formula; space group; method; result
Ce4Sb3; I-43d; r2SCAN+rVV10; "mean Bader charge on cerium atoms 1.28 e; mean Bader charge on antimony atoms -1.71 e"
Y6P5; C2/m, monoclinic; r2SCAN; "mean Bader charge on yttrium atoms 1.70 e; mean Bader charge on phosphorus atoms -1.97 e"
Sr3Au2Bi2; C2/m, monoclinic; r2SCAN+rVV10; "mean Bader charge on strontium atoms 1.39 e; mean Bader charge on gold atoms -0.90 e; mean Bader charge on bismuth atoms -1.19 e"
Ti5TaPt2; P-4m2; r2SCAN; "mean Bader charge on titanium atoms 1.02 e; mean Bader charge on tantalum atoms 0.22 e; mean Bader charge on platinum atoms -2.66 e"